DFT results

| formula | symmetry | case | method | remark | substitution energy [eV] |
|---|---|---|---|---|---|
| tetragonal Pd$_{3}$Ni$_{3}$GeSi$_{5}$ | P4mm | Pt$_{\mathrm{Ni}}$ center (site 2 of 3), site fraction 1/12 | DFT-PBEsol | - | -0.4 |
| tetragonal BaIrGe$_{3}$ | I4mm | Sb$_{\mathrm{Ge}}$ center (4-fold site), site fraction 1/15 | DFT-r2SCAN | - | -0.1 |
| tetragonal CaZn$_{11}$ | I4$_{1}$/amd | Ga$_{\mathrm{Zn}}$ center (site 3 of 3), site fraction 1/22 | DFT-HSE06 | - | 0.1 |
| MgRh4Zn2In | P4/mmm | Au substituting for Mg, 1 in 4 | SevenNet-0 (machine-learned potential) | - | 1.8 |
| orthorhombic Cu$_{3}$BiSe$_{4}$ | Pmn2$_{1}$ | Cd$_{\mathrm{Cu}}$ center (site 1 of 2), site fraction 1/12 | PET-OMAD-S (machine-learned potential) | - | -0.6 |
| hexagonal YSi$_{2}$ | - | Cu$_{\mathrm{Si}}$ center, site fraction 1/16 | DFT-PBEsol | - | -1.4 |
| cubic CuH$_{3}$NCl | I2$_{1}$3 | O$_{\mathrm{Cl}}$ center, site fraction 1/8 | MACE-MPA-0 (machine-learned potential) | - | 1.7 |
| trigonal Ga$_{6}$P$_{3}$AsSb$_{2}$ | P3m1 | Se$_{\mathrm{Sb}}$ center (site 2 of 2), site fraction 1/6 | PET-OMat-S (machine-learned potential) | - | -0.8 |
| A15 V$_{3}$Co | - | Bi$_{\mathrm{V}}$ center, site fraction 1/24 | DFT-HSE06 | - | 2.3 |
| monoclinic SbAs$_{3}$Te$_{6}$ | P2$_{1}$/m | Si$_{\mathrm{As}}$ center (site 1 of 3), site fraction 1/12 | r2SCAN+D3(BJ) | - | 0.3 |
| cubic HfRu$_{2}$Ge | Fm$\bar{3}$m | Sb$_{\mathrm{Ge}}$ center, site fraction 1/8 | DFT-PBEsol | - | 1.1 |
| Cs2HgSnTe4 | I-42m | In substituting for Hg, 1 in 4 | DFT-PBEsol | doubtful | -0.4 |
| MgCd7Te8 | Fmm2 | As substituting for Te (site 1 of 4), 1 in 24 | DFT-HSE06 | - | 2.0 |
| tetragonal SrHg$_{2}$In$_{2}$ | I4/mmm | Cd$_{\mathrm{In}}$ center, site fraction 1/10 | SOGGA11 | doubtful: it includes the strain energy of another functional's geometry | 0.1 |
| L12 Ni$_{3}$Ge | - | Re$_{\mathrm{Ni}}$ center, site fraction 1/24 | DFT-r2SCAN | - | 1.7 |
| InGa7P8 | R3m | S substituting for P (site 3 of 8), 1 in 24 | DFT-HSE06 | - | 0.9 |
| ScZr4In | C2/m | Hf substituting for Sc, 1 in 6 | DFT-HSE06 | - | 0.6 |
| tetragonal Fe$_{3}$Co$_{5}$ | P4mm | Mn$_{\mathrm{Fe}}$ center (site 1 of 3), site fraction 1/12 | r2SCAN+rVV10 | doubtful: it includes the strain energy of another functional's geometry | -0.1 |
| orthorhombic CoPd$_{2}$Ni | Cmmm | Zn$_{\mathrm{Ni}}$ center, site fraction 1/8 | DFT-r2SCAN | doubtful: the cell isn't fully relaxed | -1.2 |
| tetragonal MgIn$_{2}$Se$_{4}$ | I$\bar{4}$ | Te$_{\mathrm{Se}}$ center, site fraction 1/20 | DFT-r2SCAN | - | 0.6 |
| trigonal Nb$_{2}$C | P$\bar{3}$m1 | Mg$_{\mathrm{Nb}}$ center, site fraction 1/18 | DFT-HSE06 | - | 2.2 |
| orthorhombic TiCoAs | Pnma | Zr$_{\mathrm{Ti}}$ center, site fraction 1/8 | DFT-HSE06 | doubtful: it includes the strain energy of another functional's geometry | -0.1 |
| tetragonal Ag$_{2}$ZnAsS$_{4}$ | I$\bar{4}$ | Si$_{\mathrm{As}}$ center, site fraction 1/4 | DFT-HSE06 | doubtful: it includes the strain energy of another functional's geometry | -3.3 |
| Pd3Pt2NiGe3 | Pm | Si substituting for Pt (4-fold site), 1 in 8 | optB88-vdW | doubtful: it includes the strain energy of another functional's geometry | 2.0 |
| monoclinic In$_{2}$GaTe$_{2}$Se | C2 | I$_{\mathrm{Se}}$ center, site fraction 1/5 | DFT-r2SCAN | - | 0.2 |
| rutile-type RuO$_{2}$ | - | S$_{\mathrm{O}}$ center, site fraction 1/16 | r2SCAN+D3(BJ)-ATM | doubtful: it includes the strain energy of another functional's geometry | 2.5 |
| tetragonal CaZn$_{3}$Ga | I4mm | Sn$_{\mathrm{Ga}}$ center, site fraction 1/5 | PET-MAD-S 1.6 (machine-learned potential) | - | 0.1 |
| monoclinic TaMo$_{3}$Ge$_{4}$Si$_{4}$ | Pm | As$_{\mathrm{Si}}$ center (next to 3 Ge, 3 Mo, 2 Si and 2 Ta), site fraction 1/8 | DFT-HSE06 | - | -0.1 |
| A15 Mo$_{3}$Ir | - | Sc$_{\mathrm{Ir}}$ center, site fraction 1/8 | SevenNet-0 (machine-learned potential) | - | 0.5 |
| tetragonal CrHfCN | P4/mmm | Pb$_{\mathrm{Hf}}$ center, site fraction 1/8 | N12 | doubtful: it includes the strain energy of another functional's geometry | 8.5 |
| hexagonal NbB$_{2}$ | - | Y$_{\mathrm{Nb}}$ center, site fraction 1/8 | DFT-HSE06 | doubtful: it includes the strain energy of another functional's geometry | 0.3 |
| triclinic Pt$_{2}$Pd$_{4}$GeSi$_{2}$ | P1 | Fe$_{\mathrm{Pt}}$ center (3-fold site), site fraction 1/6 | DFT-r2SCAN | - | 1.1 |